## InTaF$_6$ (Fm$\bar{3}$m)
r2SCAN+SOC results
hole mass (harmonic mean over directions): 1.207 m_e

## InPdHfLi (F$\bar{4}$3m)
r2SCAN meta-GGA results
hole mass (harmonic mean over directions): 0.502 m_e

## Mg$_2$Hg$_2$Se$_3$Te (P$\bar{4}$m2)
TASK results
hole mass (harmonic mean over directions): 0.384 m_e

## GaZn$_2$LiS$_4$ (I$\bar{4}$2m)
r2SCAN meta-GGA results
hole mass (harmonic mean over directions): 0.590 m_e

## NiHgF6 (R-3)
r2SCAN meta-GGA results
remark: doubtful: two programs disagree under PBEsol
hole mass (harmonic mean over directions): 3.654 m_e

## Ga6P3SbAs2 (Cm)
HSEsol results
hole mass (harmonic mean over directions): 0.211 m_e
energy of mixing from Ga2PAs and Ga2PSb in the Cm structure: 13.37 meV/atom

## AlPS$_4$ (I$\bar{4}$)
r2SCAN+rVV10 results
remark: doubtful
hole mass (harmonic mean over directions): 0.925 m_e

## Hg$_3$PbS$_4$ (I$\bar{4}$2m)
TASK results
hole mass (harmonic mean over directions): 1.345 m_e

## kesterite ZnAg$_2$SiS$_4$
r2SCAN meta-GGA results
hole mass (harmonic mean over directions): 0.953 m_e

## Ba2Ga2Al2Se5S3 (P1)
DFT-LDA results
remark: doubtful
hole mass (harmonic mean over directions): 0.633 m_e

## TiGa$_2$CaO$_6$ (R3)
r2SCAN+D3(BJ)-ATM results
remark: doubtful
hole mass (harmonic mean over directions): 3.016 m_e

## InScSSe (R3m)
SCAN+rVV10 results
hole mass (harmonic mean over directions): 0.326 m_e

## TiZrSr$_2$N$_4$ (P4mm)
DFT (PBEsol) results
hole mass (harmonic mean over directions): 0.481 m_e
shear modulus (Hill average): 50.06 GPa
Young's modulus (Hill average): 132.2 GPa
elastic constant C11: 172.9 GPa
elastic constant C12: 137.7 GPa

## NaAsS$_2$ (Cc)
DFT-LDA results
remark: doubtful
hole mass (harmonic mean over directions): 0.656 m_e

## GaInCu$_2$O$_4$ (Pnnm)
DFT-LDA results
remark: doubtful
hole mass (harmonic mean over directions): 2.757 m_e

## ScSbO$_4$ (P2$_1$/c)
DFT (PBEsol) results
hole mass (harmonic mean over directions): 1.839 m_e
shear modulus (Hill average): 95.32 GPa
Young's modulus (Hill average): 244.6 GPa
Poisson's ratio (Hill average): 0.283
longitudinal speed of sound in a polycrystal: 7.652 km/s

## NiMgO$_2$ (Pmmm)
AM05 results
hole mass (harmonic mean over directions): 0.879 m_e
largest spin moment on one atom: 1.177 μB

## CuLi$_3$Cl$_4$ (I$\bar{4}$2m)
DFT (PBEsol) results
remark: doubtful
hole mass (harmonic mean over directions): 5.854 m_e

## AuKSi$_2$ (P4/mmm)
rSCAN results
hole mass (harmonic mean over directions): 0.511 m_e

## NiPtZr$_2$Ge$_2$ (R3m)
r2SCAN meta-GGA results
hole mass (harmonic mean over directions): 0.614 m_e

## Ca$_2$NaRbAsSb (P4mm)
DFT-LDA results
hole mass (harmonic mean over directions): 0.743 m_e

## ZnCdMg$_2$O$_4$ (Amm2)
r2SCAN+rVV10 results
hole mass (harmonic mean over directions): 1.012 m_e

## FrLuS2 (P63/mmc)
r2SCAN meta-GGA results
hole mass (harmonic mean over directions): 0.684 m_e

## TlRb$_4$Br$_5$ (I4)
r2SCAN meta-GGA results
remark: doubtful
hole mass (harmonic mean over directions): 1.225 m_e

## SnHf$_2$S$_4$Se$_2$ (Cm)
vdW-DF-C09 results
hole mass (harmonic mean over directions): 0.922 m_e

## ZrTiN2O (C2/m)
DFT (PBEsol) results
hole mass (harmonic mean over directions): 0.344 m_e
shear modulus (Hill average): 98.02 GPa
Young's modulus (Hill average): 251.3 GPa
highest zone-centre vibration of the computed cell: 664.9 cm⁻¹
Poisson's ratio (Hill average): 0.282
longitudinal speed of sound in a polycrystal: 7.973 km/s

## NbCsO$_3$ (R3m)
r2SCAN meta-GGA results
remark: doubtful
hole mass (harmonic mean over directions): 2.178 m_e

## GaNaFr$_2$Cl$_3$F$_3$ (Fmm2)
optB88-vdW results
hole mass (harmonic mean over directions): 1.266 m_e

## Sr$_4$GeSn (R$\bar{3}$m)
r2SCAN meta-GGA results
hole mass (harmonic mean over directions): 0.624 m_e
shear modulus (Hill average): 18.04 GPa
Young's modulus (Hill average): 44.64 GPa
elastic constant C11: 50.56 GPa
elastic constant C12: 15.66 GPa

## CaSr$_2$Te$_3$ (P$\bar{3}$m1)
DFT (PBEsol) results
hole mass (harmonic mean over directions): 0.317 m_e
shear modulus (Hill average): 22.73 GPa
Young's modulus (Hill average): 56.63 GPa
elastic constant C11: 65.46 GPa
elastic constant C12: 19.26 GPa

## BiSb$_3$P$_4$Te$_4$ (P1)
r2SCAN+D3(BJ) results
hole mass (harmonic mean over directions): 0.444 m_e

## Ca$_2$SrBaO$_2$Se$_2$ (P3m1)
TASK results
hole mass (harmonic mean over directions): 1.565 m_e